{"formula": "rock-salt scandium monosulfide", "case": "gadolinium incorporated on the scandium sublattice, 1 in every 16 substituted", "xc": "r2SCAN meta-GGA", "remark": "doubtful: it includes the strain energy of another functional's geometry", "substitution energy E_sub [eV]": -0.03}
{"formula": "Pt4Ti3PdSi2Ge2", "sg": "I4mm", "xc": "DFT (PBEsol)", "electronic density of states near the Fermi level (within about 0.4 eV) [states/eV per atom]": 0.482, "mixing enthalpy with respect to P4mm Pt2Pd2SiGe and P4mm Pt2Ti2SiGe [meV per atom]": 33.99}
{"formula": "(110)-oriented elpasolite Rb2NaNiF6 surface", "case": "slab thickness = 11.8 Å", "xc": "HSE06 hybrid DFT", "remark": "doubtful: the result may owe much to the strain of another method's geometry", "EA [eV]": 6.90}
{"formula": "RbSr2O6I", "sg": "R-3", "case": "bromine incorporated on the iodine sublattice, 1 in every 4 substituted", "xc": "HSE06 hybrid DFT", "theoretical max. energy gap near EF [eV]": 3.737, "theoretical energy of the lowest unoccupied state relative to the highest occupied state [eV]": 3.737}
{"formula": "barium iridate", "sg": "C2/c", "case": "scandium incorporated on the barium sublattice (10-fold site), 1 in every 6 substituted", "xc": "TM", "electronic density of states near the Fermi level (within about 0.4 eV) [states/eV per atom]": 0.573}
{"formula": "Ba2La4As3N2", "sg": "I4/mmm", "case": "(101) surface, 4.8 Å film", "xc": "HSE06 hybrid DFT", "electron work function [eV]": 2.12}
{"formula": "La2RhIn8", "sg": "Cmmm", "case": "lead incorporated on the indium sublattice (site 1 of 3), 1 in every 24 substituted", "xc": "OFR2", "remark": "doubtful: it includes the strain energy of another functional's geometry", "substitution energy E_sub [eV]": 0.02}
{"formula": "Ga4TeS3", "sg": "P3m1", "case": "Bi substituting for Te, 1 in 4", "xc": "HSE06+D3(BJ)", "theoretical energy of the lowest unoccupied state relative to the highest occupied state [eV]": 0.000}
{"formula": "NbV6Mo2", "case": "(001)-oriented slab, roughly 9 angstroms thick, using the ordered phase's crystallographic axes, outermost vanadium atoms replaced by tantalum", "xc": "vdW-DF-cx", "electronic density of states near the Fermi level (within about 0.2 eV) [states/eV per atom]": 1.296}
{"formula": "Sc2Pd3Au4", "sg": "C2/m", "xc": "PET-OMAD-S (machine-learned potential)", "remark": "without LO-TO splitting", "highest-frequency Γ mode without LO–TO splitting [cm^-1]": 226}
{"formula": "AuCuSn2", "sg": "P-3m1", "xc": "HSE03", "electronic density of states near the Fermi level (within about 0.4 eV) [states/eV per atom]": 0.282}
{"formula": "CaZnAs", "sg": "C2/m", "xc": "DFT (PBEsol)", "E_f [eV per atom]": -0.76}